| Compound | Space group | Theory | Result |
|---|---|---|---|
| Na2InAlSe4 | I-4 | DFT (PBEsol) | density 3.763 g/cm³; mean distance to the nearest neighbour 2.539 Å; lattice constant a 6.716 Å; lattice constant c 9.855 Å; mean distance from the Al site to its 4 nearest neighbours 2.390 Å |
| trigonal Cd$_{2}$Mg$_{6}$S$_{5}$Te$_{3}$ | P3m1, no. 156 | DFT (r2SCAN) | density 3.510 g/cm³; mean distance to the nearest neighbour 2.548 Å; lattice constant a 4.237 Å; lattice constant c 27.80 Å; mean distance from the Mg site to its 4 nearest neighbours 2.597 Å |
| tetragonal MgZnInAl$_{2}$ | I4mm, no. 107 | DFT (r2SCAN) | density 4.284 g/cm³; mean distance to the nearest neighbour 2.644 Å; lattice constant a 4.071 Å; lattice constant c 12.09 Å; mean distance from the In site to its 5 nearest neighbours 2.764 Å |
| BaGeBi2 | Cmcm, no. 63 | DFT (r2SCAN) | density 8.051 g/cm³; mean distance to the nearest neighbour 3.189 Å; lattice constant a 4.692 Å; lattice constant b 11.96 Å; lattice constant c 9.232 Å; mean distance from the Ge site to its 9 nearest neighbours 3.292 Å |